Calculated properties

formula	space group	system	functional	remark	result
Y₂O₃	P4̄2₁c	(110)-plane biaxial strain: +1.6%	TPSS	doubtful	directionally averaged hole effective mass (harmonic mean) 3.269 m₀
ordered Ga₂S₁.₅Te₁.₅	Immm	-	LDA	-	mean density of states in a window of roughly ±0.2 eV centred on EF 0.396 states/eV per atom